rev-vdW-DF2 gives the reaction cyclo[C(CH2CH3)(SiH2)CHCHCHCH]* → (EtCp)* + SiH2* on Si-terminated NiSi2(111) a C-Si bond length in the transition state (breaking bond) of 2.22 Å, an absolute value of the transition-state imaginary frequency, frozen slab of 265 cm-1, a q_ads(TS), net Bader charge of -1.00 e and a zero-point energy correction to the forward activation energy of -0.05 eV.

rev-vdW-DF2 gives CH₃N* dissociation to CH₂N* + H* at the (0001) surface of ruthenium (remark: not checked against measurements) a Δ_rE for separately adsorbed species of -0.04 eV.

r2SCAN predicts that an interstitial O2 molecule in amorphous In-Ga-Zn oxide (In:Ga:Zn = 3:1:1) (at a site beside a void where it rests at charge 0 as a triplet O2 molecule, with O bonded to In at 2.59 Å, and O bonded to no metal) (remark: a learned potential made the glass; not checked against measurements, and a related check on crystals missed; one site in one model; in a larger cell the conduction band may take its electrons; includes a lasting rearrangement of the glass) has a (2−/0) thermodynamic transition level below the conduction band edge of 0.15 eV.

ωB97X-D3(BJ) predicts that gaseous NiF(OH)⁺ (quartet, cation of: fluoro(hydroxo)nickel) has a Ni Hirshfeld charge of 0.92 e, a F Hirshfeld charge of -0.13 e, an OH group charge (Hirshfeld) of 0.21 e, a Hirshfeld spin population on the Ni atom of 1.93, a Hirshfeld spin population on the F atom of 0.33 and a sum of Hirshfeld spin populations on O and H of the hydroxo ligand of 0.75.

PBEsol gives Sr substituting for Al (Sr_Al) in wurtzite AlN (P6₃mc) (defect charge of -1) a nearest-neighbor Sr–N distance (3 N atoms) of 2.26 Å, a Sr–N stretching force constant for the 3 nearest N neighbors of 9.6 eV/Å², a Sr–N distance (4th nearest N atom) of 2.34 Å and a Sr–N stretching force constant for the 4th nearest N atom of 7.1 eV/Å².

ωB97M-V//r²SCAN+rVV10 gives the reaction MgBr2* → Mg vacancy + MgBr2(g) at a top Mg atom (originally bonded to 5 F) on (110) MgF₂ (1.58 nm² supercell) (remark: not checked against measurements; a state may be metastable) an energy change on desorption of the etch product of 4.17 eV.

unimolecular rate theory on PBE0-D3(BJ) gives gaseous OCHNCO (at 10 Pa with 100 Pa N₂ as the bath gas) (remark: the same calculation in ωB97M-V missed its lab check on main-group rates; faster routes may be missing) a decadic logarithm of the overall unimolecular decomposition rate by single-step reactions, in s⁻¹, at 100 °C of -19.1, a decadic logarithm of the overall unimolecular decomposition rate by single-step reactions, in s⁻¹, at 200 °C of -12.2, a decadic logarithm of the overall unimolecular decomposition rate by single-step reactions, in s⁻¹, at 300 °C of -7.7, a decadic logarithm of the overall unimolecular decomposition rate by single-step reactions, in s⁻¹, at 400 °C of -4.6 and a decomposition temperature at a total one-step unimolecular rate of 0.01 s⁻¹ of 520 °C.

PBE0-D3(BJ)//ωB97X-D3(BJ) gives the reaction GeClI(g) + e⁻ → GeI(g) + Cl⁻(g) (remark: not checked against measurements) an E_th (thermochemical, 0 K) of 0.42 eV.

r²SCAN+rVV10//rev-vdW-DF2 predicts that the reaction CH3N(C)CH2CH2NCH3* → CH3N(C)CH2CH2NCH2* + H* on Al/Ni-terminated NiAl(110) (remark: the same calculation in rev-vdW-DF2 missed its lab check) has a transition-state energy relative to the adsorbed reactant of 0.76 eV.

ωB97M-V/SMD//B3LYP-D4 predicts that the cleavage of the Si–N bond of the silicon nitride cluster model Si(OH)₂F-NHSiH₃ by HF in aqueous solution (extra explicit waters: 3, etchant: 1 M, mechanism: associative) (remark: this method missed its lab check) has an E_elec(RC) rel. to isolated reactants of -34.8 kJ mol⁻¹, an E_el(TS1) − E_el(separated reactants) for Si–F bond formation with 2 H transfers of -18.8 kJ mol⁻¹, an electronic energy of the first intermediate (adduct) relative to the separated reactants of -54.2 kJ mol⁻¹, an electronic energy of TS2 (H transfer) relative to the separated reactants of -44.9 kJ mol⁻¹, a ΔE_el(separated reactants → adduct IM2) of -83.2 kJ mol⁻¹ and a TS3 electronic energy (Si-N bond breaks, vs. free reactants) of -74.2 kJ mol⁻¹.

a collision-limit estimate on PBE0-D3(BJ) gives the gas-phase reaction InHEt2 → InHEt + Et (remark: not checked against measurements) an upper bound on log10(k∞/s⁻¹) at 200 °C of -5.8, an upper bound on log10(k∞/s⁻¹) at 300 °C of -1.3 and an upper bound on log10(k∞/s⁻¹) at 400 °C of 1.8.

harmonic transition-state theory on RPBE//rev-vdW-DF2 gives the reaction CHCHC(CHC)CHC* + O* → CCHC(CHC)CHC* + OH* on Co(0001) a log10 of the forward rate constant in site⁻¹ s⁻¹ at 200 °C and unit coverages of 0.8, a log10 of the forward rate constant in site⁻¹ s⁻¹ at 300 °C and unit coverages of 3.0, a log10 of the forward rate constant in site⁻¹ s⁻¹ at 400 °C and unit coverages of 4.5 and a log10 of the backward rate constant in site⁻¹ s⁻¹ at 300 °C and unit coverages of 5.6.

HSE06 + Boltzmann transport with a constant mean free path predicts that Pd₂YSi₂ (I4/mmm) (at the r2SCAN equilibrium geometry) (remark: not checked against measurements) has a transverse orbital magnetoresistance ratio averaged over three axes for field times mean free path of 100 T nm of 0.69 %, a transverse orbital magnetoresistance ratio averaged over three axes for field times mean free path of 1000 T nm of 22 %, a longitudinal orbital magnetoresistance Δρ/ρ at Bℓ = 100 T nm, averaged over three axes of 0.28 % and a longitudinal orbital magnetoresistance Δρ/ρ at Bℓ = 1000 T nm, averaged over three axes of 12 %.

HSE06 gives S substituting for O (S_O) in quartz (SiO₂) (P3₂21) (net spin moment: 1 μB for charge +1, 0 μB for charge 0) a (0/+) thermodynamic transition level above the valence band edge of 1.57 eV and a donor ionization energy (0/+) of 6.26 eV.

HSE06 gives an N vacancy near the interface of SiO2 on GaN(1-100) (3.4 Å into the GaN from interface 2, at a site bonded to 4 Ga) (remark: one site in one model; this method missed its lab check) an isotropic hyperfine coupling constant A_iso of the 69Ga nucleus with the most spin density, charge state 0 of 1349.1 MHz.

r²SCAN + Boltzmann transport with a constant relaxation time predicts that MoHfSi (Pnma) (r2SCAN-optimized geometry with lattice parameters b < a < c) (remark: this method missed its lab check on Hall coefficients for a constant mean free path; a component's sign depends on the scattering that is assumed) has an initial slope dρ_H/dB of the ordinary Hall resistivity for B ∥ a at 295 K (negative if electron-like) of -1.81 ×10⁻¹⁰ m³/C, a low-field ordinary Hall constant at 295 K for a field applied along the b direction (positive if hole-like) of -6.82 ×10⁻¹⁰ m³/C, a low-field ordinary R_H (295 K, H ∥ c) of 1.81 ×10⁻¹⁰ m³/C and an orientationally averaged weak-field ordinary Hall coefficient at 295 K of -2.27 ×10⁻¹⁰ m³/C.